First-principles data

SnO:Li ([Li] = 10^18.7 cm⁻³, growth temperature 520 °C, anion share 1) by VASP (PBEsol) -> decimal logarithm of the hole number density per cubic centimetre 19.37, acceptor binding energy 0.0606 eV, log₁₀ of the solubility C_sol in cm⁻³ 19.41, supersaturation expressed as a chemical potential difference -0.139 eV
β-divanadium pentoxide by r²SCAN+rVV10 -> volumetric mass density 3.87 g/cm^3, decomposition energy (negative if stable) 10 meV/atom, atomization energy per atom 5.94 eV atom⁻¹ [lab value: V2O5 (orthorhombic, Pmmn): density 3.36 g/cm³, cohesive energy 3802 kJ/mol (atomization energy at 0 K)]
alpha-BIBO by r²SCAN -> stabilisation energy of the self-trapped hole relative to the delocalised hole 0.52 eV, single-particle level of the hole polaron measured from the VBM 2.02 eV
UO3 (Pm-3m) by r²SCAN -> volumetric mass density 6.69 g/cm^3, decomposition energy (negative if stable) 15 meV/atom, atomization energy per atom 6.72 eV atom⁻¹ [lab value: density 6.7 g/cm³ (δ, cubic)]
MgZn3Te4 (Pnma), Sb atom occupying a Te lattice site by r²SCAN+rVV10, against HSE06's band edges -> acceptor charge transition level referenced to the VBM 0.73 eV, ionisation energy of the defect's deepest level with respect to the closer band edge 0.73 eV
Be2ThSe4 (C222) by rev-vdW-DF2 -> ΔHf -1.1 eV atom⁻¹
rubidium hexafluorotitanate(IV) (Rb2TiF6) (P-3m1) by r²SCAN+rVV10 -> electron effective mass 38.71 mₑ
SrAlH4I (P-1) by r²SCAN -> volume 21 Å³/atom
Gd5Ni2 (C2/c) by r²SCAN -> volume 26 Å³/atom
LaPtCuSn2 (P4/nmm) by r²SCAN -> volumetric mass density 9.52 g/cm^3, decomposition energy (negative if stable) 1 meV/atom, atomization energy per atom 4.77 eV atom⁻¹, total DOS at the Fermi energy 0.39 per eV per atom
Ba3In2O5Cl2 (I4/mmm) by HSE06 -> calculated Eg^dir 3.86 eV
Na7O2Cl3 (I4/mmm) by HSE06 -> calculated Eg^dir 3.58 eV
GaInP2 grown cation-first on Ga4PAs3 that is strained by +2.1% by VASP (LAK) (remark: positive if it keeps its carrier in the second material) -> VBO 0.296 eV, conduction band discontinuity 0.109 eV
Pr3Pd6Ga2 (Im-3m) by r²SCAN -> decomposition energy (negative if stable) 28 meV/atom, total DOS at the Fermi energy 0.67 per eV per atom
SrSiP2 (I-42d) by r²SCAN -> calculated Eg^dir 1.51 eV
ruthenium monoarsenide (RuAs) (Pnma) by r²SCAN -> volumetric mass density 9.60 g/cm^3, decomposition energy (negative if stable) 32 meV/atom, atomization energy per atom 4.89 eV atom⁻¹, total DOS at the Fermi energy 0.18 per eV per atom
WS2 with 10% MoS2, doped with 10^20.5 cm⁻³ Nb, grown at 800 °C with anion share 0.85 and 10^−2 bar of hydrogen, annealed at 500 °C by our DFT code (r²SCAN) (remark: hydrogen from H2 or its compound with the anion, whichever gives it the lower chemical potential) -> decimal logarithm of the hole number density per cubic centimetre 20.50, acceptor binding energy 0.109 eV, supersaturation expressed as a chemical potential difference -0.117 eV
AcCuSi3 (I4mm) by the learned potential PET-MAD, at its own relaxed structure and not DFT's -> volume V after geometry optimisation with a machine-learned force field 18.75 Å³/atom, ML-potential energy of formation for structures optimised with the same potential -0.279 eV atom⁻¹, machine-learned force field energy above the hull of competing phases at MLFF-optimised geometries 102 meV/atom
Ac2RhSiAs (P4/nmm) by r²SCAN -> volume 28 Å³/atom
NaYTa2N4 (P2/m) by GGA-PBE -> magnetic moment per atom 0.0 μB per atom
ZnTe, doped with 10^19 cm⁻³ P, grown at 1000 °C with anion share 0.3 by VASP (PBEsol with hybrid band edges) (remark: in holes, at the solubility limit) -> log₁₀(doping limit/cm⁻³) 19.30
potassium pentafluorodistannate(II) (KSn2F5) (P3) by r²SCAN -> compression modulus 19 GPa
PrAuSi (0001) surface (P63/mmc) by r²SCAN -> surface energy σ 1.4 J/m²
YRhGa (Pnma) by GGA-PBE -> ΔHf -0.9 eV atom⁻¹
actinium oxychloride (AcOCl) (P4/nmm) by r²SCAN -> magnetic moment per atom 0.0 μB per atom
bismuth zinc titanate (Bi2ZnTiO6) (I4mm) by rev-vdW-DF2 -> volumetric mass density 7.74 g/cm^3, decomposition energy (negative if stable) 51 meV/atom
layer of wurtzite-phase SiC 7 micrometres thick containing 2 × 10¹⁵ dopants per cubic centimetre by VASP (mBJ) -> breakdown voltage 1070 V, impact ionisation threshold for holes 4.67 eV
barium aluminum tantalate (Ba2AlTaO6) (Fm-3m) by r²SCAN -> ΔHf -3.3 eV atom⁻¹
La2Au (Pnma) by r²SCAN -> volume 31 Å³/atom
K2NiF4-type Ba2ZrO4 by r²SCAN, with faces that a learned potential relaxed and DFT didn't -> nanoparticle formation energy ΔEf at a size of 5 nm, using slab models relaxed only with a machine-learned interatomic potential -3.238 eV atom⁻¹
RuAl3Si2 (I4cm) by r²SCAN -> ΔHf -0.3 eV atom⁻¹
antimony in silver at +1 GPa and 350 °C by our DFT code (LDA) (remark: positive pressure is hydrostatic tension) -> impurity–vacancy binding energy 0.381 eV, exchange barrier 0.529 eV, log₁₀ solute diffusivity (cm²/s) -14.26